Computed values

We ran r2SCAN on the recoil ejection of AlBr from the surface of initially bare Al(111), then modified (added Br: 1.2 per nm²) (kick along the outward normal to the group AlBr as a whole, which has 6 Al-Al bonds to the surface and whose Al lies 2.37 Å below the highest atom, 0.83 nm² cell at 0 K) and found that its mean length of its Al-Al bonds to the surface (before the kick) is 2.86 Å, its Al-Br bond length within the group (before the kick) is 2.37 Å, its total Bader charge of the group (before the kick) is -0.04 e, its Bader charge of the kicked Al (before the kick) is 0.74 e and its mean Bader charge of the Al bonded to it (before the kick) is 0.00 e.